Computed values

Calculations on the neutral V_Pt defect (site 3 of 4) in Pt4 S1 Se6 Te1 (space group Cm, #8) (supercell size: 24 atoms, reference: pure elements) with r²SCAN+rVV10 yield a defect formation energy of 3.3 eV.